According to PET-OMAD-S+D3(BJ) (machine-learned potential), ordered Ba₀.₅Sr₀.₅TiO₃ in I4mm (under uniaxial strain of +1% in the [100] direction) has a strain energy E_s of 1.029 meV atom⁻¹ and a σ_uniaxial (tensile > 0) of 2.769 GPa.
According to PET-OMAD-S (machine-learned potential), ordered Ni₃Ge₀.₅Si₀.₅ in P4/mmm (biaxial ε_∥ = -1%, (001) plane) has a strain energy E_s of 2.221 meV atom⁻¹ and an average in-plane normal stress (+ tensile, − compressive) of -3.446 GPa.
According to AM05, rorisite (CaFCl) in P4/nmm (+1.2% biaxial strain in the (100) plane) has a strain energy E_s of 1.439 meV atom⁻¹ and an average in-plane normal stress (+ tensile, − compressive) of 1.110 GPa.
According to PET-OMAD-S+D3(BJ) (machine-learned potential), ordered MoS₁.₂₅Se₀.₇₅ in Pm ((001)-plane biaxial strain: -2.4%, cell clamped out of plane) has a strain energy E_s of 18.28 meV atom⁻¹ and an average in-plane normal stress (+ tensile, − compressive) of -7.449 GPa.